compound & symmetry & case & theory & remark & surface formation energy [J/m²] & observed \\
\hline
orthorhombic HfSnO4 & Cmmm & (100)-oriented surface, 10.2 Å film & r²SCAN & - & 1.3 & - \\
mohite (SnCu2S3) & - & (010)-oriented surface, 11.4 Å film & PBEsol & - & 0.5 & - \\
tetragonal ordered Sn0.5Si0.5O2 & P-42_1m & (100)-oriented surface, 4.5 Å film & PBEsol & - & 0.6 & - \\
hexagonal Sn2W & P6_222 & (0001)-oriented surface, 15.0 Å film & PET-OMAD-S (machine-learned potential) & - & 0.8 & - \\
trigonal Mo2FeRbO8 & P-3m1 & (10-10)-oriented surface, 4.9 Å film & PBEsol+U & doubtful: it includes the strain energy of another functional's geometry & 2.1 & - \\
orthorhombic AlScLuN3 & Imm2 & (010)-oriented surface, 4.5 Å film & PBE & doubtful: it includes the strain energy of another functional's geometry & 0.8 & - \\
trigonal Mg3P2 & P-3m1 & (11-20)-oriented surface, 10.3 Å film & MACE-MPA-0 (machine-learned potential) & - & 0.8 & - \\
fergusonite LaNbO4 & C2/c & (010) surface, 17.1 Å film & PBEsol & - & 1.0 & - \\
hcp Pt & P6_3/mmc & (11-20)-oriented surface, 6.9 Å film & MEAM (force field) & - & 1.9 & Pt (phase not stated): mean surface energy = 2.28 J/m² (at melting point) \\
orthorhombic ZnHg2Te3 & Imm2 & (010)-oriented surface, 20.6 Å film & PBE+D3 & - & 0.3 & - \\
orthorhombic SnSi2CGe2 & Imm2 & (100)-oriented surface, 5.8 Å film & PBE & - & 1.0 & - \\
AgIn & P-6m2 & (11-20) surface, 4.8 Å film & PET-MAD-S 1.6 (machine-learned potential) & - & 0.7 & - \\
rhombohedral ordered AlAs0.5Sb0.5 & R3m & (11-20)-oriented surface, 8.4 Å film & SCAN & doubtful: it includes the strain energy of another functional's geometry & 0.7 & - \\
MoGeSi & Cmcm & (001) surface, 11.6 Å film & PBE & - & 1.9 & - \\
cubic AgTi3 & Pm-3m & (111)-oriented surface, 7.0 Å film & PBEsol & - & 1.9 & - \\
hcp Ir & P6_3/mmc & (10-10)-oriented surface, 9.4 Å film & PBEsol & - & 2.6 & - \\